At the r2SCAN on HSE06 geometries level, Zn on Si's site next to interstitial C in diamond cubic Si (Fd-3m) (charge -1, spin 1/2, about C2v symmetry, nucleus: Si with 4 Si at 2.37 to 2.46 Å, 3.84 Å from the atom with the most spin, mean of 2 alike) (remark: a lower, rearranged state exists; the isotropic part lacks core polarization) shows an isotropic ²⁹Si hyperfine coupling a of 5.31 MHz and an axial ²⁹Si hyperfine coupling b (A∥ = a + 2b) of 0.05 MHz.
At the PBEsol on HSE06 geometries level, a boron–oxygen defect pair (B_{Si}–O_{i}) in 4H-carborundum (#186) (4H polytype, charge 0, spin 1/2, on the hexagonal site of Si, about C1 symmetry, nucleus: Si with 4 C at 1.82 to 1.89 Å, 1.82 Å from the atom with the most spin, mean of 2 alike) (remark: the isotropic part lacks core polarization) shows an isotropic ²⁹Si hyperfine coupling a of 23.7 MHz and an axial ²⁹Si hyperfine coupling b (A∥ = a + 2b) of 0.52 MHz.
At the HSE06 hybrid DFT level, the nitrogen self-interstitial (N_{i}) in beta-trisilicon tetranitride (charge 0, spin 1/2, about Cs symmetry, nucleus: Si with 4 N at 1.72 to 1.74 Å, 4.25 Å from the atom with the most spin, mean of 2 alike) (remark: the isotropic part lacks core polarization) shows an isotropic ²⁹Si hyperfine coupling a of -5.98 MHz and an axial ²⁹Si hyperfine coupling b (A∥ = a + 2b) of -0.71 MHz.
According to PBEsol on HSE06 geometries, antimony substituting for silicon (Sb_{Si}) in sinoite (disilicon dinitride oxide) (charge 0, spin 1/2, about C1 symmetry, nucleus: Si with 1 O at 1.60 Å and 3 N at 1.69 to 1.75 Å, 3.07 Å from the atom with the most spin) (remark: the isotropic part lacks core polarization) has an isotropic ²⁹Si hyperfine coupling a of 4.95 MHz and an axial ²⁹Si hyperfine coupling b (A∥ = a + 2b) of -1.44 MHz.
At the HSE06 hybrid DFT level, a carbon–phosphorus defect pair (C_{Si}–P_{Si}) in alpha-quartz silicon(IV) oxide (#154) (charge 0, spin 1/2, about C1 symmetry, nucleus: Si with 4 O at 1.61 to 1.62 Å, 2.89 Å from the atom with the most spin) (remark: this charge is never the stable one; the isotropic part lacks core polarization) shows an isotropic ²⁹Si hyperfine coupling a of -9.35 MHz and an axial ²⁹Si hyperfine coupling b (A∥ = a + 2b) of -1.84 MHz.
At the PBEsol on HSE06 geometries level, interstitial F in zinc-blende SiGe (F-43m) (an ordered alloy, charge 0, spin 1/2, about Cs symmetry, nucleus: Si with 4 Ge at 2.38 to 2.40 Å, 5.51 Å from the atom with the most spin, mean of 2 alike) (remark: this charge is never the stable one; the isotropic part lacks core polarization) shows an isotropic ²⁹Si hyperfine coupling a of -27.2 MHz and an axial ²⁹Si hyperfine coupling b (A∥ = a + 2b) of -2.19 MHz.